Crystal	Symmetry	System	Theory	ΔV/V0 [%]
GaAl2PAs2	P3m1	at 1.5 GPa	DFT-PBEsol	-1.870
KLiH2S2	P-4m2	under 8 GPa pressure	DFT-PBEsol	-25.96
rutile GeO2	-	under 10 GPa pressure	DFT-PBEsol	-3.917
Bi2Sb2S3Se3	R3m	under 3 GPa pressure	PBE+D3(BJ)	-6.064
Na2Au2TeSe	P4mm	under 1.5 GPa pressure	DFT-PBEsol	-3.557
IrCuAl6	P-6m2	under 3 GPa pressure	DFT-PBE	-2.545
Ta3SbO10	P4mm	under 9 GPa pressure	DFT-PBEsol	-6.244
NaLiB2O4	I-4	under 4.5 GPa pressure	DFT-PBE	-2.829
CuAu-I ordered InGaAs2	P-4m2	under 4.5 GPa pressure	DFT-PBEsol	-6.211
WS3	P-421m	under 1 GPa pressure	PBE+D3(BJ)	-7.588
InBSb2	R3m	under 3 GPa pressure	DFT (r2SCAN)	-4.854
La2CoSnO6	P4/mmm	under 9 GPa pressure	DFT-PBEsol	-4.468
TiSiO4	R-3m	under 4 GPa pressure	DFT-PBE	-3.402
CoCuAl2	P4/mmm	under 7.5 GPa pressure	DFT-PBEsol	-4.247
PbSnSSe	P-6m2	at 0.5 GPa	r²SCAN+rVV10	-3.435
Fe2SnSi	P-6m2	at 6 GPa	DFT-PBEsol	-3.372
Pb3Ti2SiO9	P4/mmm	under 7.5 GPa pressure	DFT-PBEsol	-3.507
alpha-GeTe	R3m	at 6 GPa	DFT (r2SCAN)	-12.02
SrSnPb2	P4/mmm	under 0.5 GPa pressure	DFT (r2SCAN)	-1.217
RhCuAl4	P4/mmm	under 6 GPa pressure	DFT-PBEsol	-4.812
CuCdS2	P-4m2	under 6 GPa pressure	DFT-PBE	-7.528
Nb3MoCo8	P-4m2	under 6 GPa pressure	DFT-PBE	-2.652
BaAl2SnO6	P4/mmm	at 12 GPa	DFT-PBEsol	-5.826
Sr2TiRuO6	P4/mmm	at 2 GPa	DFT-PBE	-1.124